DFT results

Cd4B6O13 in I-43m by r2SCAN for the defects, against the other code's G0W0 band edges => p-type doping limit above G0W0's valence-band top 2.16 eV, n-type doping limit below G0W0's conduction-band bottom -0.24 eV
GaGeO3 in P-31m, start: r²SCAN by GW (G₀W₀@r2SCAN) => calculated band gap 4.73 eV
Mn6Co5Ge in Imm2 by r2SCAN, from the Fermi surface => mean plasma frequency 2.39 eV
stannite CuZn2GaS4, neutral vacant S site (Va_S), S-rich regime by r²SCAN => defect formation energy 3.45 eV